First-principles data

| compound | space group | method | result |
|---|---|---|---|
| tetragonal intermetallic Y2Pt4InSn3 | P-4m2 | r²SCAN | interband part of Im ε(ω) at a photon energy of 0.5 eV 60; interband part of Im ε(ω) at a photon energy of 0.75 eV 41; interband part of Im ε(ω) at a photon energy of 1 eV 22; interband part of Im ε(ω) at a photon energy of 1.25 eV 15; interband part of Im ε(ω) at a photon energy of 1.5 eV 14; interband part of Im ε(ω) at a photon energy of 2 eV 11 |
| La6Ru2Au | C2/m | r²SCAN | interband part of Im ε(ω) at a photon energy of 3 eV 13; interband part of Im ε(ω) at a photon energy of 5 eV 8.0 |